Compound; System; Theory; Remark; Result
Q³ α-cristobalite SiO2(101) surface (4.9 SiOH nm⁻²); "band of the bend of OH bonded to Si (mixed with the Si-O stretch of OH bonded to Si; 2 modes per cell) at the reacting site before the step O-SiMe3* + MgCp2 → O-Mg(C5H5)* + Si(C5H5)Me3 (earlier: SiMe3(NMe2) binds at O-H and loses NMe2 as HNMe2), 1.6 nm² cell"; PBEsol; "not checked against measurements; rough, from few k-points"; total in-plane IR intensity per cell (both components added) 160 km/mol
a-InGaZnO4 with 6.9 surface OH sites per nm²; "band of the symmetric N-C stretch of CH2 bonded to C and N (mixed with the N-Si stretch of SiH2 bonded to N and O; rock of CH3 bonded to C; the lower in wavenumber of 2 such; one mode per cell) at the reacting site before the step O-SiH2(NEt2)* + H2O → O-SiH2(OH)* + HNEt2 (earlier: SiH2(NEt2)2 binds at O-H and loses NEt2 as HNEt2), 1.2 nm² cell"; PBEsol; "not checked against measurements; one small patch, and a learned potential made the glass; rough, from few k-points"; total in-plane IR intensity per cell (both components added) 0.9 km/mol
Si(100)-(2×1):H with one H bonded to each Si of every dimer; "band of the skeletal bend at N bonded to two C and Hf (mixed with the skeletal bend at Hf bonded to three N and Si; the 2nd highest in wavenumber of 3 such; one mode per cell) at the reacting site after the step Si-H* + Hf(NEt2)4 → Si-Hf(NEt2)3* + HNEt2, 1.2 nm² cell"; r2SCAN+rVV10; "not checked against measurements; the product may have lower forms"; infrared intensity per cell for polarization perpendicular to the surface 3.3 km/mol